Simulation summary

| Crystal | Space group | Functional | Energy of formation [eV per atom] |
|---|---|---|---|
| TlCr3O8 | C2/m | r²SCAN | -1.86 |
| Lu2OSe2 | P21/c | r2SCAN+rVV10 | -2.71 |
| Ti3RuC3 | P4/mmm | r²SCAN | -0.72 |
| Cu2RbBr3 | Cmcm | HSEsol | -0.98 |
| CrCuKF6 | P-1 | r²SCAN | -2.70 |
| strontium manganate(VI) | Pnma | r²SCAN | -2.12 |
| BaS2 | P63/mmc | HSE06+D3 | -1.51 |
| SnAg2Se3 | Imm2 | r2SCAN+rVV10 | -0.25 |
| GaIrMg2 | Fm-3m | r²SCAN | -0.26 |
| GdLaO2Br2 | P4mm | r2SCAN+rVV10 | -3.26 |
| scheelite-type yttrium arsenate | - | r²SCAN | -2.61 |
| Pt3PrB | P4mm | r²SCAN | -0.95 |
| CuC2O4·2H2O | C2/m | r2SCAN+rVV10 | -1.06 |
| cobalt tetrafluoride | Cccm | r2SCAN+U | -1.67 |
| CrCoSr2O5 | Pmc21 | r2SCAN+U | -2.41 |
| Cr5TlTe8 | C2/m | r²SCAN | -0.45 |